{"compound": "WMoO6", "space_group": "Cmmm", "method": "r2SCAN", "formation energy [eV atom⁻¹]": -2.14}
{"compound": "AgCuIn", "space_group": "P3m1, #156", "method": "PBE", "formation energy [eV atom⁻¹]": 0.08}